crystal	space group	measured	theory	remark	formation enthalpy [eV per atom]
Hg3S2Se	Cc	-	r2SCAN	-	-0.2
Zr2TiSn2Se10	C2/m	-	rVV10	-	-0.8
Sr-Ca-Rh compound SrCa3Rh	P-1	-	PBEsol	-	-0.2
LaGaSbBi	C222_1	-	PET-OMat-S (machine-learned potential)	-	-0.6
cation-ordered rock-salt Li3NbO4	-	-	optPBE-vdW	-	-2.7
Sc-Ru-Zn-Cu compound Sc8Ru2ZnCu	I4/mmm	-	LDA	doubtful: it includes the strain energy of another functional's geometry	-0.3
cesium calcium cadmium sulfide (Cs2CaCd2S4)	C2/m	-	r2SCAN+D3(BJ)	-	-1.5
In2Al2AsSb3	P1	-	optPBE-vdW	doubtful: it includes the strain energy of another functional's geometry	-0.2
Mg2Zn4SeS4Te	Cm	-	PBEsol	-	-0.9
Ba-Ir compound BaIr	P6_3/mmc	-	PET-OMat-S (machine-learned potential)	-	-0.2
gallium arsenide (GaAs)	P4_2/mnm	GaAs (F-43m): formation enthalpy = -17 kcal/mol, or -0.369 eV/atom (298 K)	r2SCAN+D3(BJ)	doubtful: it includes the strain energy of another functional's geometry	-0.3
GaAlAsSb	Pmm2	-	LDA	doubtful: it includes the strain energy of another functional's geometry	-0.3